With r2SCAN+rVV10 on rev-vdW-DF2 geometries, we obtain for an ordered monolayer of the silanetriol C11H24O3Si (O-H* + R-Si(OH)3 → O-Si(OH)2R* + H2O, R = undec-10-enyl) on α-cristobalite SiO2(101) (4.9 single silanols/nm²) (packing density 4.9 molecules/nm², 2 per supercell) (remark: this kind of calculation missed its lab check; such changes were mostly too negative; the silanes aren't cross-linked) a work function shift relative to the uncoated surface, from the vacuum potential step in the absence of band bending of 0.32 eV.
With rev-vdW-DF2, we obtain for Ru(C2H5)Cp(CO)2 adsorbed on Ru(0001) precovered with 5.0 C2H5 per nm² (supercell area of 1.59 nm²) (remark: this method missed its lab check on clean surfaces; the layer rearranges into a higher form than its reference, and a lower one may exist; the search may have missed a lower arrangement of the layer; it binds differently on the clean surface) an adsorption energy difference from the bare surface (positive if weaker) of 1.68 eV.
With DD-r2SCAN, we obtain for the In vacancy (V_{In}) in InGaZnO4 (P2/m) (cation-ordered model, 6-fold O-coordinated In site, mean neighbour distance 2.19 Å, spin moment 2 μB at charge -1 and 1 μB at charge -2) (remark: one charge is never the lowest (negative U); such values missed their lab check) a vertical optical emission energy, conduction band to defect, charge -1 before capture of 0.81 eV, a vertical photoionisation energy for electron release from charge state -2 of 3.28 eV, a vertical transition energy for radiative hole capture, initial charge state -2 of 0.80 eV and a Franck-Condon photoionization energy for hole release from charge -1 of 3.27 eV.
Calculations on substitutional Au neighboring substitutional Al (Au_{Si}–Al_{Si}) in diamond cubic Si (Fd-3m) (charge -2, atom: Au with 3 Si at 2.36 Å and 1 Al at 2.47 Å, part of the defect) with r2SCAN ΔSCF (remark: such values missed their lab check, which had only other elements; the reference defect: the ground state's spin is unsure; one k-point can split like atoms by about 0.3 eV; the frozen core may make Au's shifts too large; less sure, as charge may have moved towards the hole) yield a ΔEB(Au 4f) relative to Au_Si (q = -1) of -0.34 eV and a core-hole screening contribution to the Au 4f binding-energy shift with respect to substitutional Au_Si with charge -1 of 0.15 eV.